Computed values

At the r2SCAN+rVV10 level, ordered Ta0.2Nb0.8N (space group #8) (remark: doubtful: the average over energy may be far from the value at the Fermi level itself, and can even change the other way) shows a density of states N(E) averaged over approximately EF ± 0.4 eV of 0.109 states/eV per atom. According to DFT (r2SCAN), a (100) slab of U2Pd2In (space group #127) (t_film = 3.7 Å) (remark: doubtful: it includes the strain energy of another functional's geometry) has an E_surf of 1.5 J/m2.